Within DFT-r2SCAN, Au3Ge in Pmm2 is found to have a DOS at E_F of 0.35 per eV per atom.
Within DFT-r2SCAN, TaPd2 in Immm is found to have a DOS at E_F of 0.57 per eV per atom.
monoclinic FeNa₂O₆Ru in P2₁/c was studied in r²SCAN+U, where its DOS at E_F equals 0.27 per eV per atom.
orthorhombic BNi₃Sr in Imma was studied in DFT-r2SCAN, where its DOS at E_F equals 0.39 per eV per atom.
tetragonal Al₉Sc₂Y in P4/mmm was studied in DFT-r2SCAN, where its DOS at E_F equals 0.29 per eV per atom.
CaLaC4 in C2/m was studied in DFT-r2SCAN, where its DOS at E_F equals 0.18 per eV per atom.
tetragonal Cd₂SnTh in P4/mmm was studied in DFT-r2SCAN, where its DOS at E_F equals 0.51 per eV per atom.
Within r²SCAN+rVV10, orthorhombic Ba₃Bi₂Ge₂ in Immm is found to have a DOS at E_F of 0.42 per eV per atom.
rhombohedral PSc₂Te in R3m was studied in DFT-r2SCAN, where its DOS at E_F equals 0.53 per eV per atom.
Gd2Pt3InGa4 in Cmc21 was studied in DFT-r2SCAN, where its DOS at E_F equals 0.42 per eV per atom.
monoclinic GaPtRh₆ in C2/m was studied in DFT-r2SCAN, where its DOS at E_F equals 1.16 per eV per atom.
tetragonal Al₂InSc₃ in P4/mmm was studied in DFT-r2SCAN, where its DOS at E_F equals 0.49 per eV per atom.
Within DFT-r2SCAN, monoclinic SnY₂Zn in P2₁/m is found to have a DOS at E_F of 0.67 per eV per atom.
Within DFT-r2SCAN, monoclinic Ir₄Mg₅Sn in C2/m is found to have a DOS at E_F of 0.35 per eV per atom.
Within DFT-r2SCAN, HfNiPd in Amm2 is found to have a DOS at E_F of 0.37 per eV per atom.
Within DFT-r2SCAN, tetragonal CuIr₄Rh₅ in P4/mmm is found to have a DOS at E_F of 1.05 per eV per atom.
Within r²SCAN+U+rVV10, monoclinic Cl₈Fe₂NaSr in C2/m is found to have a DOS at E_F of 0.84 per eV per atom.
Within DFT-r2SCAN, Zr4ZnAlN2 in P-6m2 is found to have a DOS at E_F of 0.34 per eV per atom.
Within DFT-r2SCAN, orthorhombic GeRuTa in Ima2 is found to have a DOS at E_F of 0.51 per eV per atom.
Within DFT-r2SCAN, orthorhombic Au₅Pt₅Sr₂ in Pmmm is found to have a DOS at E_F of 0.38 per eV per atom.
Within DFT-r2SCAN, CeRu2Ge2 in I4/mmm is found to have a DOS at E_F of 0.58 per eV per atom.
monoclinic Ba₃MgSn₃ in C2/m was studied in DFT-r2SCAN, where its DOS at E_F equals 0.16 per eV per atom.
orthorhombic Au₂IrZn₃ in Cmmm was studied in DFT-r2SCAN, where its DOS at E_F equals 0.24 per eV per atom.
FePdSb6 in C2/m was studied in DFT-r2SCAN, where its DOS at E_F equals 0.003 per eV per atom.